Formula  Space group  System  Functional  Remark  Result
non-crystalline Ga-Zn oxide of metal composition Ga:Zn = 1:2  -  O atom (bonded to 2 Ga and 2 Zn; 3.27 Å from the defect) at an O vacancy (charge 0; the missing O was bonded to 2 Ga and 1 Zn; nearest metals Zn at 1.5 Å, Ga at 1.9 Å, Ga at 2.4 Å, Zn at 3.2 Å and Zn at 3.4 Å)  r²SCAN  such values missed their lab check; a learned potential made the glass  ¹⁷O quadrupole coupling constant (C_Q) 3.09 MHz; quadrupole asymmetry parameter η 0.49
amorphous Ga-Zn oxide (Ga:Zn = 5:1)  -  O atom (bonded to 2 Ga and 1 Zn; 2.84 Å from the defect) at an O vacancy holding two H (charge 0; as two H on metals; the missing O was bonded to 3 Ga; nearest metals Ga at 1.8 Å, Ga at 2.1 Å, Ga at 2.2 Å, Ga at 3.1 Å and Zn at 3.4 Å)  LAK on r2SCAN geometries  such values missed their lab check; a learned potential made the glass  ¹⁷O quadrupole coupling constant (C_Q) 4.28 MHz
a 6-atom Zn cluster on bare NiAl(110)  -  lowest form found, unreacted with the surface  r2SCAN+rVV10  this method missed its lab check; a larger cell may hold a lower, longer shape  binding energy per atom relative to isolated adatoms (positive = bound) 0.16 eV; dissociation energy for loss of one atom as an isolated adatom 0.22 eV; E_f/atom, referenced to the bulk metal 0.01 eV; cohesive energy per atom of the adsorbed cluster, including its bonding to the surface, vs. free atoms (positive = bound) 1.67 eV; E_4 + E_2 − E_N (adsorbed clusters, N the total number of atoms) 0.60 eV; E_3 + E_3 − E_N (adsorbed clusters, N the total number of atoms) 0.55 eV
reaction N2H4* → 2 NH2* on Ru(0001) precovered with 2.9 tmm per nm²  -  1.02 nm² cell, tmm: trimethylenemethane  harmonic transition-state theory on RPBE//rev-vdW-DF2  the reactant is unbound in this method, so this means little  log10 of the forward rate coefficient in s⁻¹ at 200 °C 9.5; log10 of the forward rate coefficient in s⁻¹ at 300 °C 10.2; log10 of the forward rate coefficient in s⁻¹ at 400 °C 10.7
bare wurtzite ZnO(10-10)  -  ligand transfer O* + SOBr2 → O-SOBr* + Br*, which hands Br to a top Zn atom (originally bonded to 3 O), 1.34 nm² cell  r2SCAN+rVV10  not checked against measurements  reaction energy relative to the separated reactants, at the most favorable site found -3.19 eV
non-crystalline In-Ga oxide of metal composition In:Ga = 1:2  -  O atom (bonded to 1 In and 3 Ga; 2.91 Å from the defect) at an O vacancy holding one H (charge +1; as H on metal; the missing O was bonded to 3 In and 1 Ga; nearest metals Ga at 1.9 Å, In at 2.1 Å, In at 2.3 Å, In at 2.7 Å and In at 3.6 Å)  LAK on r2SCAN geometries  such values missed their lab check; a learned potential made the glass; the sign means little, as η is near 1  ¹⁷O quadrupole coupling constant (C_Q) -3.97 MHz
a-Ga₂O₃  -  Ga atom (neighbours O at 1.86, 1.87, 1.88 and 1.98 Å; H at 1.97 Å; nearest metal Ga at 2.91 Å; 1.97 Å from the defect) at an O vacancy holding one H (charge 0; as H on metal; the missing O was bonded to 3 Ga; nearest metals Ga at 1.5 Å, Ga at 1.7 Å, Ga at 2.7 Å, Ga at 2.8 Å and Ga at 3.4 Å)  LAK on r2SCAN geometries  a learned potential made the glass; this form is never the stable one in HSE06  N_s↑ − N_s↓ in the atom's PAW sphere 0.010 electrons; p-orbital spin population in the atom's PAW sphere 0.011 electrons; d spin density integrated over the atom's PAW sphere 0.006 electrons
Ge(111) terminated by one H atom per outermost Ge atom  -  reaction Ge-H* + ZnEt2 → Ge-ZnEt* + C2H6 (ligand exchange on a hydrogen-ended surface), 1.25 nm² simulation cell  HSE06-D3(BJ)//r2SCAN+rVV10  not checked against measurements  adsorption energy before reaction (negative if bound) -0.54 eV; reaction energy after desorption of the gaseous product, relative to the separated reactants -1.40 eV; reaction energy to the adsorbed product state, referenced to the separated reactants, before desorption -1.63 eV; product desorption energy 0.23 eV
(2×1)-reconstructed Si₀.₅Ge₀.₅(100) surface with every dimer atom capped by a single H  -  recoil ejection of Ge from the surface, Ge kicked along the outward surface normal with 11.21 eV, bonded by 3 Ge-Ge and 1 Ge-Si bonds, 2.66 Å beneath the topmost atom, 1.22 nm² supercell, T = 0 K, single trajectory  r2SCAN molecular dynamics  -  F_restoring on Ge at t = 87.49 fs 1.71 eV/Å; F_restoring on Ge at t = 102.89 fs 1.81 eV/Å; F_restoring on Ge at t = 124.89 fs 1.43 eV/Å; F_restoring on Ge at t = 149.09 fs 1.16 eV/Å; F_restoring on Ge at t = 177.69 fs 0.72 eV/Å; F_restoring on Ge at t = 217.29 fs 0.30 eV/Å
interstitial Ba in amorphous La₂O₃  -  midgap Fermi level  r²SCAN  not checked against measurements; a learned potential made the glass  thermodynamically stable charge state 2 e
interstitial hydrogen near the interface between amorphous La₂O₃ and the underlying amorphous SiO₂  -  on the a-La₂O₃ side, 5.3 Å from interface 2, bonds: 1 O at charge +1, 3 La at charge -1  HSE06  one site in one model; not converged with the cell's size; this method missed its lab check; includes rebonding  configuration coordinate displacement ΔQ for the +1/-1 transition 22.5 amu^½ Å
HfO₂ (amorphous, 6.7 surface F per nm²)  -  Zn atom (bonded to 2 C, and to Hf of the surface) of intact adsorbed ZnEt2, at a coverage of 0.84/nm²  HSE06 ΔSCF on r2SCAN+rVV10 geometries  its lab check passed, but had no case like this; one small patch, and a learned potential made the glass; the surface is metastable, as it has a lower form; its calibration, in a metal, may not carry over; a bond of the surface opens  binding energy E_b of the zinc 2p3/2 level with respect to the vacuum level of the surface without adsorbates (calibrated to one measured line) 1027.72 eV
bare Al(111)  -  ordered monolayer of the sulfonic acid C8H18O3S (R-SO3H → RSO3* + ½ H2, R = octyl), 4.15 molecules per nm², 2 per cell  BEEF-vdW on rev-vdW-DF2 geometries  not checked against measurements; a thicker slab binds a little more weakly  monolayer formation energy per molecule from the uncoated substrate and the vapor (negative values favorable) -2.51 eV
amorphous 10:1:1 indium-gallium-zinc oxide  -  O atom (bonded to 4 In; 3.68 Å from the defect) at interstitial H (charge -1; as H on metal; nearest metals In at 1.9 Å, In at 2.2 Å, Ga at 2.9 Å, Zn at 2.9 Å and In at 3.1 Å)  r²SCAN  not checked against measurements; a learned potential made the glass; usually not the lowest form at this charge; without the cell's charged background, about 0.2 eV higher per unit of positive charge; with the core hole its sign may differ  initial-state O 1s core-level shift (CLS) from the mean O binding energy in the defect-free film 0.07 eV; defect-induced initial-state shift in the O 1s binding energy of the same atom 0.08 eV
α-cristobalite SiO₂(101) surface with 4.9 single silanol groups/nm²  -  reaction O-AlMeCl* + H2O2 → O-AlCl(OOH)* + CH4 (co-reactant's ligand exchange; following O-H* + AlMe2Cl → O-AlMeCl* + CH4; the grafted Al is bonded to one O and one OH of the surface), computational cell spanning 1.63 nm^2  transition-state theory on rev-vdW-DF2//r2SCAN+rVV10  r2SCAN+rVV10 missed its lab check on barriers  log10 of the rate constant (s⁻¹) for reaction from the adsorbed state at 300 °C 4.2; log10 of the rate constant (s⁻¹) for reaction from the adsorbed state at 400 °C 5.4
MgZn₃Se₄  #215  point defect Bi_Mg, ordered phase of the alloy  HSE06  -  luminescence band width at 300 K for capture of a hole by the defect with charge 0 0.48 eV
bare (0001)-oriented β-Si₃N₄ surface  -  C atom (in C8H21N2Si; bonded to 2 H, C and N; one of 4 alike) of reacted SiH2(NEt2)2 (split into C8H21N2Si (on N and Si) and H (on Si)), at a coverage of 0.67/nm²  r2SCAN+rVV10  the surface is metastable, as it has a lower form; other products may be lower  bond length d(C-H) 1.09 angstrom; length of the C–C bond 1.52 angstrom; bond length d(C-N) 1.52 angstrom; height along the surface normal, measured from the adsorbate-free slab's topmost heavy atom 2.1 angstrom
amorphous In-Ga-Zn oxide (In:Ga:Zn = 2:1:1)  -  O atom (neighbours Ga at 1.81 Å (which has 4 O), Zn at 1.95 Å (4 O), In at 2.04 Å (5 O)), defect-free, quenched sample 5, 1 eV broadening, energy scale calibrated to ZnO's measured peak  r2SCAN with a full core hole  not checked against measurements; a learned potential made the glass  peak absorption cross section at the oxygen K edge (1st peak out of 4) 0.82 Mb; X-ray absorption cross-section σ at the 2nd of 4 O K-edge peaks 0.91 Mb; O K-edge NEXAFS cross section at the 3rd of 4 maxima 0.75 Mb; peak absorption cross section σ_peak at the oxygen K edge (4th peak out of 4) 0.57 Mb
hydroxylated α-Al₂O₃(0001) (15.3 bridging OH/nm²)  -  band of the bend of CH bonded to two C (the 7th highest in wavenumber of 9 such; one mode per cell) at the reacting site after the step O-H* + SiPh(OMe)3 → O-SiPh(OMe)2* + MeOH, slab model with a cell area of 1.4 nm²  rev-vdW-DF2  not checked against measurements; the product may have lower forms  I_IR per cell (E ⊥ surface) 0.5 km/mol
BAs  #216  N substituting for As at the (111) coherent twin boundary, rotation twin boundary, defect charge 0, with respect to the same defect in the bulk  HSE06 on r2SCAN geometries (VASP)  not checked against measurements  E_seg (hexagonal stacking, 1.1 Å from the fault midplane toward the cation face) 0.088 eV; relative energy of the site in a cubic-stacked layer 1.7 Å from the fault centre towards the anion-terminated face 0.007 eV; relative energy of the site in a cubic-stacked layer 4.5 Å from the fault centre towards the anion-terminated face 0.003 eV
non-crystalline Ga-Zn oxide of metal composition Ga:Zn = 2:1  -  Ga atom (with a share of the trapped electrons; neighbours O at 1.87, 1.89 and 1.94 Å; nearest metal Ga at 2.43 Å; 1.31 Å from the defect) at an O vacancy (charge 0; the missing O was bonded to 3 Ga; nearest metals Ga at 1.3 Å, Ga at 1.8 Å, Ga at 2.9 Å, Zn at 3.4 Å and Ga at 3.5 Å)  HSE06 on r2SCAN geometries  such values missed their lab check; a learned potential made the glass; includes a lasting rearrangement of the glass; the sign means little, as η is near 1  ⁷¹Ga NMR quadrupolar coupling parameter C_Q 20.7 MHz; quadrupole asymmetry parameter η 0.95
non-crystalline In-Zn oxide of metal composition In:Zn = 1:5  -  O atom (bonded to 4 Zn; 3.44 Å from the defect) at an O vacancy (charge +2; the missing O was bonded to 1 In and 3 Zn; nearest metals Zn at 2.0 Å, Zn at 2.2 Å, Zn at 2.5 Å, In at 2.6 Å and In at 3.3 Å)  r²SCAN  not checked against measurements; a learned potential made the glass; without the cell's charged background, about 0.2 eV higher per unit of positive charge; with the core hole its sign may differ  initial-state O 1s core-level shift (CLS) from the mean O binding energy in the defect-free film 0.88 eV; defect-induced initial-state shift in the O 1s binding energy of the same atom 0.70 eV
fully strained Al₀.₂₅Ga₀.₇₅N on (0001) GaN  -  Ga atom (bonded to 3 N at 1.97 to 2.08 Å and 1 Ga at 2.66 Å; 1.8 Å from the defect's centre; 6.1 Å into the GaN from the interface at the Ga face (0001) of GaN) at an N vacancy (charge -1; 6.2 Å into the GaN from the interface at the N face (000-1) of GaN) in a stack  PBEsol ΔSCF on HSE06 geometries  atoms' shifts narrowly missed their lab check; one small model of the interface; the alloy is an ordered stand-in  ΔBE (Ga 2p, same atom, with defect minus without) -0.78 eV; Ga 2p chemical shift due to initial-state effects, relative to the same atom in the defect-free system -0.28 eV; screening part of the defect-induced Ga 2p core-level shift (same atom, with vs. without the defect) -0.50 eV
amorphous Ir₄₅Ta₅₅ with one Ir atom replaced by Ta  -  site-averaged  PBEsol on r2SCAN geometries  not checked against measurements; a learned potential made the glass; some hops end in hardly any well; only 1 site gave a value; sites were chosen for an easy hop of the host's atom  energy barrier for hopping into an adjacent Ir vacancy 0.22 eV
GeSe₂ (amorphous)  -  reaction Ge-Se + NH3 → Ge-NH2 + H-Se of one molecule with one Ge-Se bond, at the bond giving the lowest saddle point located  PBE0-D3(BJ) on r2SCAN+rVV10 geometries  barely checked against measurements; a learned potential made the glass; probably about 0.2 eV too low, to judge by coupled cluster on molecules; a higher saddle may lie on the way  activation energy relative to the molecule's lowest-energy state next to the bond 0.77 eV
bare Ir(111)  -  ordered monolayer of the thiol C6H5F9S (R-SH → RS* + ½ H2, R = 1H,1H,2H,2H-perfluorohexyl), 2.24 molecules per nm², 1 per cell  BEEF-vdW on rev-vdW-DF2 geometries  not checked against measurements; a thicker slab probably binds a little more strongly  monolayer formation energy per molecule from the uncoated substrate and the vapor (negative values favorable) -1.78 eV
gas-phase ligand exchange between SnH₃Cl and BH₃ to form SnH₄ and BH₂Cl  -  -  ωB97X-D3(BJ)  -  activation entropy at 298 K and 1 bar relative to the separated reactants on the singlet surface -133.9 J/(mol K); zero-point vibrational energy contribution to the enthalpy of activation from separated reactants along the singlet path 12.5 kJ mol⁻¹
amorphous HfO₂ film on amorphous InGa₃Zn₂O₈  -  Ga vacancy with added H (charge +1; spin moment 1 μB; 1.4 Å into the amorphous InGa3Zn2O8 from the interface; nearest its centre are In at 0.9 Å, O at 1.3 Å and H at 1.9 Å) in a stack  PBEsol on HSE06 geometries  atoms' shifts narrowly missed their lab check; one small model of the interface; includes a wider rearrangement of the stack; atoms move off their sites; the passivant doesn't stay bonded at the defect  defect-induced In 3d core-level binding-energy shift without final-state effects, for an individual atom 0.9 Å from the defect centre 0.06 eV; defect-induced O 1s core-level binding-energy shift without final-state effects, for an individual atom 1.3 Å from the defect centre 1.37 eV; defect-induced O 1s core-level binding-energy shift without final-state effects, for an individual atom 2.0 Å from the defect centre 0.37 eV; defect-induced initial-state O 1s binding-energy shift for one atom 2.4 Å from the defect center (lower-valued of 2 site types at that distance) 0.13 eV; initial-state O 1s BE shift due to the defect for the atom with the higher of 2 distinct values 2.4 Å from its center 2.81 eV; defect-induced O 1s core-level binding-energy shift without final-state effects, for an individual atom 2.5 Å from the defect centre -0.64 eV
CH3CH2O adsorbed on Mo(110) precovered with 4.5 N(CH3)2 per nm²  -  1.12 nm² cell  rev-vdW-DF2  the layer rearranges into a higher form than its reference, and a lower one may exist  net atoms-in-molecules (AIM) charge of the adsorbate -0.66 e; ΔΦ (after minus before adsorption) -0.16 eV; highest adsorbate normal-mode frequency (harmonic approximation) 3035 cm-1
amorphous 3:1:2 indium-gallium-zinc oxide  -  metal with a share of the trapped electrons at interstitial H (charge -1; with two electrons trapped on metals)  LAK ΔSCF on r2SCAN geometries  not checked against measurements; a learned potential made the glass; most sites may ionize in a larger cell; some sites aren't minima in HSE06; most sites include a lasting rearrangement of the glass; most sites are probably less stable than at charge +1  In 3d binding energy shift scatter (1σ, 34 sites where the selected atom is In) 0.31 eV
amorphous InGaZnO4 with 6.9 OH per nm²  -  band of the O-H stretch of hydrogen-bonded OH bonded to Ga and In (one mode per cell) at the reacting site after the step O-GaMe2* + H2O → O-GaMe(OH)* + CH4 (earlier: GaMe3 binds at O-H and loses Me as CH4), 1.2 nm² cell  PBEsol  such values missed their lab check in r2SCAN+rVV10; one small patch, and a learned potential made the glass; the product may have lower forms  harmonic wavenumber 3256 cm-1
MgZnSe₂  #115  point defect Au_Mg, ordered phase of the alloy  HSE06  spin-orbit coupling matters here, and is left out; less sure for a partly filled d or f shell; a lower state may be missing; the host's gap may be too narrow  donor level (+/0) above E_v 0.39 eV; donor level (+/0) below E_c 2.55 eV; acceptor level (0/-) above E_v 1.10 eV; acceptor level (0/-) below E_c 1.84 eV